Substitutional rhenium on the gallium site in IGZO (No. 10) (ordered-cation model, ground-state structure for each q) was studied in hybrid DFT (HSE06) (remark: not checked against measurements), where its formation energy relative to the unstrained crystal at -1.5% hydrostatic volume strain, charge +4, Fermi energy at the valence band edge equals 377 meV, its ΔE_form (-2% biaxial strain, (001) plane, q = +4, EF at VBM) equals -231 meV, its ΔE_form (+2% biaxial strain, (001) plane, q = +4, EF at VBM) equals 50 meV, its formation energy change ΔE_form at the VBM for defect charge +4 (uniaxial stress ∥ [100], -1% strain) equals 23 meV and its formation energy change ΔE_form at the VBM for defect charge +4 (uniaxial stress ∥ [100], +1% strain) equals -32 meV. Within hybrid DFT (HSE06), substitutional nitrogen on the oxygen site in c-indium oxide (most stable geometry for each charge state) (remark: not checked against measurements) is found to have a formation energy relative to the unstrained crystal at -1.5% hydrostatic volume strain, charge -1, Fermi energy at the valence band edge of 55 meV, a formation energy relative to the unstrained crystal at +1.5% hydrostatic volume strain, charge -1, Fermi energy at the valence band edge of -55 meV, a ΔEf at -2% biaxial strain in the (001) plane, lowest-energy defect orientation, q = -1, EF = E_VBM of 30 meV, a ΔEf at +2% biaxial strain in the (001) plane, lowest-energy defect orientation, q = -1, EF = E_VBM of -111 meV, an E_form(ε = -1%) − E_form(ε = 0), uniaxial σ ∥ [110], q = -1, EF = EV, lowest-energy orientation of 4 meV and an E_form(ε = +1%) − E_form(ε = 0), uniaxial σ ∥ [110], q = -1, EF = EV, lowest-energy orientation of -22 meV. Mg on Hf's site in HfO2 (Pca21) (in its lowest form at each charge) was studied in hybrid DFT (HSE06) (remark: not checked against measurements), where its formation energy relative to the unstrained crystal at -1.5% hydrostatic volume strain, charge -2, Fermi energy at the valence band edge equals 53 meV, its formation energy relative to the unstrained crystal at +1.5% hydrostatic volume strain, charge -2, Fermi energy at the valence band edge equals -53 meV, its ΔE_form (-2% biaxial strain, (001) plane, q = -2, EF at VBM) equals -30 meV, its ΔE_form (+2% biaxial strain, (001) plane, q = -2, EF at VBM) equals -69 meV, its formation energy change ΔE_form at the VBM for defect charge -2 (uniaxial stress ∥ [100], -1% strain) equals -32 meV and its formation energy change ΔE_form at the VBM for defect charge -2 (uniaxial stress ∥ [100], +1% strain) equals 24 meV. A defect pair of substitutional silicon on the aluminum site and substitutional magnesium on the aluminum site in aluminum nitride (most stable geometry for each charge state) was studied in hybrid DFT (HSE06) (remark: not checked against measurements), where its hydrostatic strain-induced shift in formation energy for charge state q = 0 at ΔV/V = -1.5% equals 20 meV, its hydrostatic strain-induced shift in formation energy for charge state q = 0 at ΔV/V = +1.5% equals -21 meV, its change in defect formation energy at -2% biaxial strain in the (001) plane for charge state 0 equals 59 meV, its change in defect formation energy at +2% biaxial strain in the (001) plane for charge state 0 equals -77 meV, its ΔE_form (-1% strain, uniaxial stress ∥ [100], q = 0, most stable orientation) equals 6 meV and its ΔE_form (+1% strain, uniaxial stress ∥ [100], q = 0, most stable orientation) equals -23 meV. Within hybrid DFT (HSE06), C on O's site in hexagonal La2O3 (P-3m1) (in its lowest form at each charge) (remark: the supercell may bias an open shell's anisotropy; not checked against measurements) is found to have a hydrostatic strain-induced shift in formation energy for charge state q = 0 at ΔV/V = -1.5% of 86 meV, a hydrostatic strain-induced shift in formation energy for charge state q = 0 at ΔV/V = +1.5% of -84 meV, a change in defect formation energy at -2% biaxial strain in the (001) plane for charge state 0 of 99 meV, a change in defect formation energy at +2% biaxial strain in the (001) plane for charge state 0 of -104 meV, a ΔE_form (-1% strain, uniaxial stress ∥ [100], q = 0, most stable orientation) of 2 meV and a ΔE_form (+1% strain, uniaxial stress ∥ [100], q = 0, most stable orientation) of -20 meV. A defect pair of interstitial fluorine and interstitial fluorine in silicon (most stable geometry for each charge state) was studied in hybrid DFT (HSE06) (remark: the pair may not be bound; a charge isn't stable at this strain), where its formation energy relative to the unstrained crystal at -1.5% hydrostatic volume strain, charge +2, Fermi energy at the valence band edge equals 243 meV, its ΔEf at -2% biaxial strain in the (001) plane, lowest-energy defect orientation, q = +2, EF = E_VBM equals 579 meV, its ΔEf at +2% biaxial strain in the (001) plane, lowest-energy defect orientation, q = +2, EF = E_VBM equals -69 meV, its E_form(ε = -1%) − E_form(ε = 0), uniaxial σ ∥ [110], q = +2, EF = EV, lowest-energy orientation equals 164 meV and its E_form(ε = +1%) − E_form(ε = 0), uniaxial σ ∥ [110], q = +2, EF = EV, lowest-energy orientation equals -92 meV. A defect pair of interstitial hydrogen and an oxygen vacancy in alpha-alumina (No. 167) (most stable geometry for each charge state) was studied in hybrid DFT (HSE06) (remark: not checked against measurements), where its formation energy relative to the unstrained crystal at -1.5% hydrostatic volume strain, charge -3, Fermi energy at the valence band edge equals 379 meV, its formation energy relative to the unstrained crystal at +1.5% hydrostatic volume strain, charge -3, Fermi energy at the valence band edge equals -393 meV, its ΔE_form (+2% biaxial strain, (001) plane, q = -3, EF at VBM) equals -1419 meV, its E_form(ε = -1%) − E_form(ε = 0), uniaxial σ ∥ [100], q = -3, EF = EV, lowest-energy orientation equals -50 meV and its E_form(ε = +1%) − E_form(ε = 0), uniaxial σ ∥ [100], q = -3, EF = EV, lowest-energy orientation equals -394 meV. A defect pair of substitutional fluorine on the nitrogen site and substitutional arsenic on the nitrogen site in gallium nitride (most stable geometry for each charge state) was studied in hybrid DFT (HSE06) (remark: not checked against measurements), where its formation energy relative to the unstrained crystal at -1.5% hydrostatic volume strain, charge +2, Fermi energy at the valence band edge equals 439 meV, its formation energy relative to the unstrained crystal at +1.5% hydrostatic volume strain, charge +2, Fermi energy at the valence band edge equals -430 meV, its ΔE_form (-2% biaxial strain, (001) plane, q = +2, EF at VBM) equals 1064 meV, its ΔE_form (+2% biaxial strain, (001) plane, q = +2, EF at VBM) equals -799 meV, its E_form(ε = -1%) − E_form(ε = 0), uniaxial σ ∥ [100], q = +2, EF = EV, lowest-energy orientation equals 239 meV and its E_form(ε = +1%) − E_form(ε = 0), uniaxial σ ∥ [100], q = +2, EF = EV, lowest-energy orientation equals -119 meV. B on C's site next to interstitial H in 3C-SiC (F-43m) (in its lowest form at each charge) was studied in hybrid DFT (HSE06) (remark: not checked against measurements), where its formation energy relative to the unstrained crystal at -1.5% hydrostatic volume strain, charge +1, Fermi energy at the valence band edge equals 133 meV and its formation energy relative to the unstrained crystal at +1.5% hydrostatic volume strain, charge +1, Fermi energy at the valence band edge equals -131 meV. Within hybrid DFT (HSE06), a defect pair of a silicon-on-nitrogen antisite defect and substitutional boron on the silicon site in β-silicon nitride (No. 176) (most stable geometry for each charge state) (remark: the supercell may bias an open shell's anisotropy; not checked against measurements) is found to have a formation energy relative to the unstrained crystal at -1.5% hydrostatic volume strain, charge +1, Fermi energy at the valence band edge of 150 meV, a formation energy relative to the unstrained crystal at +1.5% hydrostatic volume strain, charge +1, Fermi energy at the valence band edge of -155 meV, a ΔE_form (-2% biaxial strain, (001) plane, q = +1, EF at VBM) of 829 meV, a ΔE_form (+2% biaxial strain, (001) plane, q = +1, EF at VBM) of -940 meV, an E_form(ε = -1%) − E_form(ε = 0), uniaxial σ ∥ [100], q = +1, EF = EV, lowest-energy orientation of 96 meV and an E_form(ε = +1%) − E_form(ε = 0), uniaxial σ ∥ [100], q = +1, EF = EV, lowest-energy orientation of -146 meV. A defect pair of interstitial hydrogen and interstitial fluorine in alpha-quartz silica (No. 154) (most stable geometry for each charge state) was studied in hybrid DFT (HSE06) (remark: the pair may not be bound; not checked against measurements), where its formation energy relative to the unstrained crystal at -1.5% hydrostatic volume strain, charge -2, Fermi energy at the valence band edge equals 79 meV, its formation energy relative to the unstrained crystal at +1.5% hydrostatic volume strain, charge -2, Fermi energy at the valence band edge equals -78 meV, its ΔE_form (-2% biaxial strain, (001) plane, q = -2, EF at VBM) equals 192 meV, its ΔE_form (+2% biaxial strain, (001) plane, q = -2, EF at VBM) equals -173 meV, its E_form(ε = -1%) − E_form(ε = 0), uniaxial σ ∥ [100], q = -2, EF = EV, lowest-energy orientation equals 36 meV and its E_form(ε = +1%) − E_form(ε = 0), uniaxial σ ∥ [100], q = -2, EF = EV, lowest-energy orientation equals -73 meV. A zirconium vacancy in ordered Hf0.5Zr0.5O2 (No. 7) (ordered phase of the alloy, minimum-energy defect configuration at each q) was studied in hybrid DFT (HSE06) (remark: not checked against measurements), where its formation energy relative to the unstrained crystal at -1.5% hydrostatic volume strain, charge -2, Fermi energy at the valence band edge equals 106 meV, its formation energy relative to the unstrained crystal at +1.5% hydrostatic volume strain, charge -2, Fermi energy at the valence band edge equals -117 meV, its ΔE_form (-2% biaxial strain, (001) plane, q = -2, EF at VBM) equals -154 meV, its ΔE_form (+2% biaxial strain, (001) plane, q = -2, EF at VBM) equals -27 meV, its formation energy change ΔE_form at the VBM for defect charge -2 (uniaxial stress ∥ [100], -1% strain) equals -95 meV and its formation energy change ΔE_form at the VBM for defect charge -2 (uniaxial stress ∥ [100], +1% strain) equals 81 meV. Within hybrid DFT (HSE06), a defect pair of interstitial hydrogen and interstitial hydrogen in zircon (ZrSiO4) (most stable geometry for each charge state) (remark: not checked against measurements) is found to have a hydrostatic strain-induced shift in formation energy for charge state q = 0 at ΔV/V = -1.5% of 74 meV, a hydrostatic strain-induced shift in formation energy for charge state q = 0 at ΔV/V = +1.5% of -77 meV, a change in defect formation energy at -2% biaxial strain in the (001) plane for charge state 0 of 209 meV, a change in defect formation energy at +2% biaxial strain in the (001) plane for charge state 0 of -226 meV, a ΔE_form (-1% strain, uniaxial stress ∥ [100], q = 0, most stable orientation) of 49 meV and a ΔE_form (+1% strain, uniaxial stress ∥ [100], q = 0, most stable orientation) of -56 meV. A vacancy of B in BN (F-43m) (in its lowest form at each charge) was studied in hybrid DFT (HSE06) (remark: not checked against measurements), where its hydrostatic strain-induced shift in formation energy for charge state q = 0 at ΔV/V = -1.5% equals 46 meV, its hydrostatic strain-induced shift in formation energy for charge state q = 0 at ΔV/V = +1.5% equals -56 meV, its formation energy relative to the unstrained crystal at -2% biaxial strain in the (001) plane, most stable orientation, defect charge 0 equals 49 meV, its formation energy relative to the unstrained crystal at +2% biaxial strain in the (001) plane, most stable orientation, defect charge 0 equals -158 meV, its ΔE_form (-1% strain, uniaxial stress ∥ [110], q = 0, most stable orientation) equals 19 meV and its ΔE_form (+1% strain, uniaxial stress ∥ [110], q = 0, most stable orientation) equals -34 meV.